First-principles data

- SmPtSi [I4_1md, #109]: PBEsol+SOC magnetic moment 1.87 μB per atom
- VW2GeSi5 [Fmm2, #42], (100) face, 6.8 Å thick film: DFT (PBEsol) magnetic moment 0.18 μB per atom
- Sr2MnO3F [P4/nmm], (100) surface, 7.6 Å film: optB88-vdW (remark: not the ground state) magnetic moment 0.57 μB per atom
- NpPd3 [P6_3/mmc, #194]: DFT (PBEsol) magnetic moment 0.83 μB per atom